We ran r2SCAN meta-GGA on Y2AgIn2 (space group C2/m) and found that its Bader partial charge averaged over Y sites is 1.61 e, its Bader partial charge averaged over Ag sites is -1.04 e and its Bader partial charge averaged over In sites is -1.09 e.
When Cs2Pb(SO4)2 (space group R-3m) is calculated with r2SCAN meta-GGA, the energy offset between the first and second valence bands is 0.30 eV.
We ran r2SCAN meta-GGA on CaLaCuAu (space group F-43m, no. 216) and found that its volume-normalised absorption cross-section of a small spherical particle in water over 400–700 nm is 29 μm²/μm³ and its volume-normalised absorption cross-section of a small spherical particle in water over 700–1350 nm is 9.0 μm²/μm³.
We ran r²SCAN+rVV10 on La3ZnO (space group Pm-3m, no. 221) and found that its bulk elastic modulus is 69 GPa.
We ran r2SCAN meta-GGA on the 193Ir Mössbauer parameters of Y5IrAu2 (space group Pbam, no. 55) and found that its isomer shift (IS) at the Ir site relative to Ir metal is 2.84 mm/s.
When Rb2BaZn2O4 (space group C2/m, no. 12) is calculated with r²SCAN shifted to the HSE06 gap, the photon energy at which the direct absorption coefficient reaches 1 μm⁻¹ is 3.54 eV, the theoretical onset energy in excess of the band gap Eg is 0.27 eV, the photon energy at which the direct absorption coefficient reaches 10 μm⁻¹ is 4.64 eV, the α at 589 nm (direct transitions only) is 0.00 per μm and the theoretical maximum power conversion efficiency of a 0.5 μm thick solar cell from direct absorption is 1.0 %.
When Rb2PbCd2Te4 (space group C2/m, no. 12) is calculated with r²SCAN+rVV10 shifted to the HSE06 gap, the RI (long-wavelength limit) is 2.68, the electronic dielectric constant is 7.18, the refractive index n (λ = 589 nm) is 3.05, the long-wavelength refractive-index anisotropy is 0.071, the Δn(589 nm) is 0.108 and the photon energy at which the direct absorption coefficient reaches 1 μm⁻¹ is 2.39 eV.
When Y3MgPd4 (space group P4/mmm, no. 123) is calculated with r2SCAN meta-GGA, the spectral reflectance R(λ) at 450 nm is 34 %, the spectral reflectance R(λ) at 550 nm is 52 %, the spectral reflectance R(λ) at 633 nm is 70 % and the spectral reflectance R(λ) at 650 nm is 72 %.
When LaYC (space group Pmmn, no. 59) is calculated with r²SCAN+rVV10, the electron occupation of the 5d subshell per lanthanum atom is 2.1, the occupied La 5d band centre relative to EF is -1.52 eV, the electron occupation of the 4f subshell per lanthanum atom is 0.2, the occupied La 4f band centre relative to EF is -1.45 eV, the electron occupation of the 4d subshell per yttrium atom is 1.8 and the electron occupation of the 2p subshell per carbon atom is 3.3.
We ran r²SCAN+rVV10 on BaSr3Pt (space group I4mm) and found that its C11 is 41.7 GPa, its C12 is 10.5 GPa, its C13 is 7.5 GPa, its C33 is 22.7 GPa, its C44 is 10.0 GPa and its C66 is 12.2 GPa.
We ran r²SCAN+rVV10 on Ca2GeTe4 (space group Pnma, no. 62) and found that its electric field gradient Vzz at Ge is 0.64 ×10²¹ V/m², its (Vxx − Vyy)/Vzz at the Ge site is 0.70, its size of the Ge NMR quadrupolar coupling CQ is 3.02 MHz and its max. NQR freq. (Ge) is 0.483 MHz.
We ran HSE06 hybrid DFT on Fr6BaCl8 (space group Fm-3m, no. 225) and found that its theoretical lowest direct bandgap is 5.71 eV, its theoretical Eg (with SOC) is 5.53 eV and its theoretical direct gap Eg,dir with spin-orbit coupling included is 5.53 eV.